Computed values

Q: What does PET-OMat-S (machine-learned potential) give for a niobium atom occupying a tungsten lattice site (Nb_W) (site 2 of 2) in HfW3C4 (P-1) (substituted fraction x = 1/12)?
A: The substitutional energy is -1.77 eV.

Task: estimate the vdW-DF3-opt1 result for a palladium atom occupying a silicon lattice site (Pd_Si) in fluorite-type CoSi2 (substituted fraction x = 1/32) (remark: doubtful).
Answer: substitutional energy 1.33 eV